Simulation summary

the gas-phase dissociative electron attachment e⁻ + GeH2(NMe3) → GeH2⁻ + NMe3; ωB97M-V//ωB97X-D3(BJ) (remark: not checked against measurements); thermodynamic threshold (T = 0 K): 0.14 eV
bare W(110), p-toluidine adsorbed, 1.13 nm² cell, gas at 10 Pa; transition-state theory on rev-vdW-DF2//r2SCAN+rVV10 (remark: this method missed its lab check on desorption); lg θ_eq for molecular adsorption at 250 °C, with no reactions considered: 0.0
Y adatom on free-standing 1H-MoSe2 monolayer with a Mo monovacancy, at its adsorption site; r2SCAN+rVV10; q_Bader(Y): 1.76 e; Hirshfeld magnetic moment of Y: 0.05 μB; spin moment of the whole cell (N↑ − N↓): 3 μB; distance of closest approach between Y and Se atoms: 2.58 angstrom
hydroxylated m-ZrO2(-111), bridging OH coverage 4.5 nm⁻², reaction Ru(tmm)(CO)3 → Ru(tmm)(CO)2* + CO (Ru(tmm)(CO)3 = tricarbonyl(trimethylenemethane)ruthenium) at a full inhibitor layer of aniline (bound by aniline + OH* → C6H6N* + H2O; 2.3 per nm²), less one molecule per cell,, cell footprint 1.33 nm², gas pressure set to 10 Pa; transition-state theory on rev-vdW-DF2//r2SCAN+rVV10 (remark: not checked against measurements; an unconfirmed saddle; with estimated vibrations); lg(r_net / s⁻¹) per site, competing pathways excluded, T = 150 °C: -13.2; lg(r_net / s⁻¹) per site, competing pathways excluded, T = 250 °C: -10.7; lg(r_net / s⁻¹) per site, competing pathways excluded, T = 350 °C: -9.0
reaction Ru(dmbd)(CO)3* → Ru(CH3C(CH)C(CH2)CH3)(CO)3* + H* on Ru(10-11), dmbd: 2,3-dimethylbutadiene; RPBE//rev-vdW-DF2 (remark: it probably has a faster way to split); activation energy (E_a) relative to the adsorbed reactant state: 0.31 eV; transition-state energy relative to the gas-phase reactant: -1.17 eV
a-SiO2 (4.1 OH/nm²), reaction O-H* + Ru(PhEt)(Et-chd) → O-Ru(PhEt)(Et-chd·H)* (Ru(PhEt)(Et-chd) = (1-ethyl-1,4-cyclohexadiene)(ethylbenzene)ruthenium) at a full inhibitor layer of butylphosphonic acid (bound by BuPO3H2 + OH* → PC4H10O3* + H2O; 3.4 per nm²), cell footprint 1.45 nm², gas pressure set to 10 Pa; transition-state theory on HSE06-D3(BJ)//r2SCAN+rVV10 (remark: not checked against measurements; a structure isn't fully relaxed; from a constrained structure, not a true saddle; one patch of a glass that a learned potential made; the final products' energy is unknown; the slab has a lower form; with estimated vibrations); lg(r_net / s⁻¹) per site, competing pathways excluded, T = 150 °C: -73.1; lg(r_net / s⁻¹) per site, competing pathways excluded, T = 250 °C: -59.6; lg(r_net / s⁻¹) per site, competing pathways excluded, T = 350 °C: -50.3
HfCp(NMe2)3 adsorbed on Si0.5Ge0.5(100)-(2×1), with one Cl on each dimer atom, intact molecule, surface coverage 0.82 nm^-2; r2SCAN+rVV10 (remark: the gap nearly closes, so it's sensitive to the cell and method; one random arrangement of the alloy); total Bader charge summed over the adsorbate atoms, net of nuclear charge: 0.08 e; adsorption-induced vacuum level shift: -0.31 eV
Ta(NMe2)5 adsorbed on bare Si(100), with buckled dimers (p(2×2)), coverage 0.85 per nm², intact; r2SCAN+rVV10 (remark: this method missed its lab check; partly dissociated, with a bond stretched by over 18%; at best metastable, as a reacted form is lower in r2SCAN+rVV10); energy of adsorption, negative when adsorption is favorable: -2.20 eV
beta-trisilicon tetranitride, N-on-Si antisite defect, charge 0, spin 1/2, about C1 symmetry, nucleus: Si with 4 N at 1.71 to 1.85 Å, 2.99 Å from the atom with the most spin; r2SCAN on HSE06 geometries; integrated spin magnetization in the atom's Voronoi volume: 0.011 electrons
H-terminated Ge(110) (one H per surface Ge atom), etch step (*Ge)(*GeH)2GeH + HF(g) + NH3(g) → (*Ge)(*GeH)2GeF + H2(g) + NH3(g) (HF replacing H, with NH3 as the proton's relay), simulation box with 1.36 nm² in-plane area; HSE06-D3(BJ)//r2SCAN+rVV10 with a ωB97M-V cluster correction (remark: r2SCAN+rVV10 missed its lab check on barriers); E(TS) − E(adsorbed reactants): 1.67 eV; energy of the transition state with respect to the infinitely separated reactants: 0.86 eV; activation energy of the reverse reaction starting from the adsorbed products: 1.49 eV
wurtzite gallium mononitride, W interstitial defect, total magnetization (μB): 2 for q = +2, 1 for q = +1, metastable minimum for q = +2; HISS (remark: other motions may carry the capture; the carrier changes its orbital on the way; such barriers missed their lab check, and real ones can be far lower); Marcus barrier for hole capture in charge state +1: 0.52 eV
one Ir atom filling a single Si vacancy 2.5 Å beneath the Ni/Si-terminated (111) facet of NiSi, iridium atom shifts off its nominal site on relaxing, crystal axes b < a < c; rev-vdW-DF2 (remark: this method missed its lab check on pure metals; a whole plane shifted sideways, so it may depend on the slab's size); substitutional energy of Ir at the Si site (μ_Ir and μ_Si from the pure solids): 1.58 eV; energy change on moving the impurity to this site from an equivalent site 4.9 Å below the surface: -0.52 eV
(110) MgO/BeO superlattice in the rock-salt structure, 7 and 1 cation planes in turn, stress-free, space group Pm, pseudocubic axes a ≤ b, single domain at 0 K and fixed strain; r2SCAN+rVV10 with PBEsol's Born charges and ε∞ (remark: not checked against measurements; r2SCAN+rVV10 misses the rise in permittivity seen in real (Be,Mg)O films); lowest principal value of the static dielectric constant κ: 8.90; intermediate principal static dielectric constant: 9.17; largest principal static dielectric constant: 9.90
gas-phase dissociative electron attachment e⁻ + Si(SiMe3)Cl2 → SiCl2 + SiMe3⁻; B2GP-PLYP-D3(BJ)//ωB97X-D3(BJ) (remark: not checked against measurements); thermodynamic threshold (T = 0 K): 1.08 eV
AlN(10-10), with one NH2 on each top Al and one H on each top N, band of the rock of CH3 bonded to C (mixed with the rock of CH3 bonded to N; the highest in wavenumber of 3 such; 3 modes per cell) at the reacting site after the step N-H* + Hf(NEtMe)4 → N-Hf(NEtMe)3* + HNEtMe, 0.9 nm² cell; r2SCAN+rVV10 (remark: not checked against measurements; noisy force constants; the product may have lower forms); infrared intensity I_⊥ (per cell, field perpendicular to the surface plane): 3.2 km/mol
columbium carbide (Fm-3m), glide on (001) with slip vector 1/2[110]; LDA on r2SCAN geometries (remark: not checked against measurements); γ_us (normal relaxation only): 2525 mJ/m²
gas-phase reaction WOI4 → WOI3 + I; RPBE//PBE0-D3(BJ) (remark: not checked against measurements); ΔH_rxn at 298 K: 110.9 kJ mol⁻¹
polar Pca2₁ phase of Hf0.5Zr0.5O2 with 18.8 cat.% Ti, stress-free, one Hf13Zr13Ti6O64 SQS, monodomain, 1 = long axis, 3 = polarization direction with fluorite as the nonpolar reference; PBEsol (remark: not checked against measurements); e33: -2.25 C/m2; e31: -3.90 C/m2; e32: -2.68 C/m2; e15: -0.86 C/m2; e24: 0.75 C/m2
copper dialuminide (I4/mcm), neutral Al monovacancy; RPBE on r2SCAN geometries (remark: not checked against measurements); formation energy referenced to bulk Al: 1.30 eV
the aqueous equilibrium [Au(H2O)2]⁺ + C2O4²⁻ ⇌ [Au(C2O4)(H2O)]⁻ + H2O, ligand, in any protonation state: oxalate; PBE0-D3(BJ)/SMD//B3LYP-D4 with 12 explicit outer waters (remark: the same calculation in ωB97M-V/SMD missed its lab check; the method's mean absolute error on like measurements is 2.2 log units); lg K for complex formation at 25 °C: 4.2
the gas-phase dissociative electron attachment e⁻ + InBr2 → InBr + Br⁻; B2GP-PLYP-D3(BJ)//ωB97X-D3(BJ) (remark: not checked against measurements); thermodynamic threshold (T = 0 K): -1.85 eV
scandium trialuminide (Pm-3m), glide on (111) with slip vector 1/2[1-10], d = 2.36 Å between the atomic planes on either side of the cut; LDA on r2SCAN geometries (remark: not checked against measurements); γ_us (normal and lateral relaxation): 724 mJ/m²
a-Al2O3 (7.2 OH/nm²), MoCl5 adsorbed on a full inhibitor layer of butyltrihydroxysilane (bound by Si(nBu)(OH)3 + OH* → SiC4H11O3* + H2O; 3.6 per nm²), less one molecule per cell,, cell footprint 1.11 nm², gas pressure set to 10 Pa; transition-state theory on HSE06-D3(BJ)//r2SCAN+rVV10 (remark: not checked against measurements; one patch of a glass that a learned potential made; the reference layer relaxed to a lower form; the slab has a lower form; with estimated vibrations); lg θ_eq for molecular adsorption at 400 °C, with no reactions considered: -2.6
gas-phase dissociation Ir(MeCp)(chd)⁻ (rearranged) → Ir(MeCp)⁻ + chd, chd: 1,3-cyclohexadiene; ωB97M-V//ωB97X-D3(BJ) (remark: not checked against measurements; the ion is at best metastable); E_diss at 0 K: 2.93 eV
gaseous Hf(NH2)2(NMe2), name: diamido(dimethylamido)hafnium; ωB97M-V//ωB97X-D3(BJ); Hf 5d weight in the hole orbital created by vertical ionization: 58 %; Hf 6s weight in the hole orbital created by vertical ionization: 36 %; hole-orbital weight outside the occupied free-atom shells (vertical ionization): 4 %; root-mean-square orbital radius r_rms of the electron removed by vertical ionization: 1.8 angstrom
gas-phase dissociative electron attachment e⁻ + 4-FC6H4NH2 → C6H6N⁻ (SMILES Nc1cc[c]cc1) + F, parent molecule: 4-fluoroaniline; ωB97M-V//ωB97X-D3(BJ) (remark: not checked against measurements); thermodynamic threshold (T = 0 K): 4.48 eV
β-gallium sesquioxide (C2/m), Br on the O site, 4i lattice site, nearest-neighbour shell of 3 Ga atoms, mean separation 1.91 Å; HSE06 (remark: a charge may not be stable; the carriers may be the host's own; the host's gap may be too narrow; this method missed its lab check); (2+/+) defect level above the top of the valence band: 0.07 eV; (2+/+) defect level below the bottom of the conduction band: 4.16 eV
model structure 3 for the SiO2-on-Si(001) system, O atom (bonded to 2 Si at 1.61 to 1.62 Å with an angle of 139°; 3.8 Å from the defect's centre; 3.0 Å into the amorphous SiO2 from the interface) at a Si dangling bond (backed by three Si, a centre of the Pb family) with added Cl (charge 0; 0.2 Å into the Si from the interface) in a stack; PBEsol ΔSCF on HSE06 geometries (remark: atoms' shifts narrowly missed their lab check; one small model of the interface); O 1s binding energy shift with respect to the same atom without the defect: -0.11 eV; O 1s ΔBE, initial-state part (with defect minus without, same atom): -0.06 eV; screening part of the defect-induced O 1s core-level shift (same atom, with vs. without the defect): -0.05 eV
ionizing electron–Al(OH2) collision yielding H2O⁺ + Al + 2e in the gas phase; ωB97M-V//ωB97X-D3(BJ) (remark: not checked against measurements; a structure keeps a stray imaginary mode; the neutral has a lower form); thermodynamic threshold (T = 0 K): 12.79 eV
anatase-type TiO2, (101)-oriented film under -0.5% biaxial strain, space group C2/m, axes of the ideal anatase cell, single domain, 0 K, constant strain; LDA (remark: the same calculation in r2SCAN+rVV10 missed its lab check); cross-plane relative permittivity ε_r from the D–E chord between ±1 MV/cm: 52.1; out-of-plane induced polarization at 1 MV/cm: 4.53 μC/cm²; energy stored per unit volume at a through-thickness field of 1 MV/cm: 2.26 J/cm³
reaction Cu(Me-amd)* → Cu(CH3NC(CH3)NCH2)* + H* on Cu(111), Me-amd: N,N'-dimethylacetamidinate; rev-vdW-DF2 (remark: this method missed its lab check); activation energy (E_a) relative to the adsorbed reactant state: 1.01 eV; transition-state energy relative to the gas-phase reactant: -1.99 eV
the gas-phase dissociative ionization e⁻ + GaMe(NiPr2) → Ga(NiPr2) + CH3⁺ + 2 e⁻; B2GP-PLYP-D3(BJ)//ωB97X-D3(BJ) (remark: not checked against measurements); thermodynamic threshold (T = 0 K): 10.78 eV